Computed values

Calculations on Mg3FeAl9Si5 (P-62m) with DFT (r2SCAN) yield an elastic shear modulus of 55 GPa and a Young's modulus (Y) of 137 GPa. With phonons alone in r2SCAN, at 300 K, we obtain for Th3Cd2C (Cmmm) a r2SCAN electron mean free path at 300 K of 3.8 nm.